First-principles data

* α-cristobalite SiO2(101) surface with 4.9 single silanol groups per nm², C atom (in C12H14O3Y; bonded to 3 H and C; one of 2 alike) of the adsorbed product of the step O-Y(MeCp)2* + O3 → O-Y(MeCp)(MeCpO3)* (earlier: Y(MeCp)3 binds at O-H and loses MeCp as MeCpH), coverage 0.61 per nm²: PBEsol ΔSCF on r²SCAN+rVV10 geometries (remark: not checked against measurements; the product may have lower forms) core-level C 1s binding-energy shift (relative to C bonded to 3 H and C in gaseous Y(MeCp)3) -0.50 eV
* monoclinic HfO2, C_O-Sr_Hf associate, charge +2, on the O site with 3 Hf at 2.04 to 2.14 Å, atom: C with 2 O at 1.30 to 1.35 Å and 2 Hf at 2.38 to 2.58 Å, part of the defect: r²SCAN ΔSCF (remark: such values missed their lab check; less sure, as charge may have moved towards the hole) C 1s XPS chemical shift vs. interstitial C (q = +4) -3.60 eV, final-state screening term in ΔE_B(C 1s) relative to C_i(q = +4) -0.45 eV
* hydroxylated α-Al2O3(0001), with 15.3 bridging OH per nm², C atom (in C4FeO4; bonded to O and Fe; C-O 1.15 Å, C-Fe 1.79 Å; one of 2 alike) of the adsorbed product of the step Fe(CO)5 → Fe(CO)4* + CO, coverage 0.73 per nm²: r²SCAN ΔSCF on r²SCAN+rVV10 geometries (remark: not checked against measurements; the product may have lower forms; less sure, as electrons probably drifted into a level that the hole pulls down) core-level C 1s binding-energy shift (relative to C bonded to O and Fe in gaseous Fe(CO)5, a mean over 5 such atoms) -2.18 eV, final-state (screening) part of the C 1s shift (relative to C bonded to O and Fe in gaseous Fe(CO)5, a mean over 5 such atoms) -0.93 eV
* β-Si3N4 (0001) surface holding 6.0 F atoms and 6.0 NH species per nm², C atom (in C6H18N3Zr; bonded to 3 H and N; one of 6 alike) of reacted Zr(NMe2)4 (split into C6H18FN3Zr (with F from the slab, with no bond to the surface) and C2H6N (on Si)), coverage 0.67 per nm²: HSE06 ΔSCF on r²SCAN+rVV10 geometries (remark: not checked against measurements; other products may be lower) C 1s BE shift relative to the average over 8 C atoms with 3 H and one N neighbor in free Zr(NMe2)4 molecules 0.07 eV
* bare Ru(0001), C atom (in C7H9; bonded to 2 H and 2 C) of the adsorbed product of the step Ru(EtCp)2 → Ru(EtCp)* + EtCp*, coverage 0.99 per nm²: RPBE ΔSCF on r²SCAN+rVV10 geometries (remark: not checked against measurements; the product may have lower forms) core-level C 1s binding-energy shift (relative to C bonded to 2 H and 2 C in gaseous Ru(EtCp)2, after adding the adsorbate-free surface's work function) -0.40 eV